At the r2SCAN + SOC level, D022 niobium trialuminide (D0_22 structure) (remark: not checked against measurements) shows an A<sub>FS</sub> (sum of spin-up and spin-down) of 3.72 Å⁻², a v<sub>F</sub> (Fermi-surface average) of 3.88 ×10⁵ m/s and a density of states at the Fermi level of 0.141 states/(eV atom).